Calculated properties

Bi3S4 (space group R-3m) | r²SCAN+rVV10 | average interband contribution to Im(ε) in the 800–2500 nm range 15